DFT results

indium gallium zinc oxide in No. 160, As replacing Ga (As_Ga), ordered supercell, charge state 0, 1E+20 defects/cc, isotropic average by r2SCAN + T-matrix and Boltzmann transport (remark: this method missed its lab check; the real, disordered material conducts heat much less well; rough, as an atom is too loosely held to be harmonic) → phonon thermal conductivity at 200 K 25.7 W/m·K, phonon thermal conductivity at 400 K 12.6 W/m·K, phonon thermal conductivity at 600 K 8.62 W/m·K
Nb2Al in No. 136 by r2SCAN+rVV10//rev-vdW-DF2 → formation energy per atom -0.3 eV atom⁻¹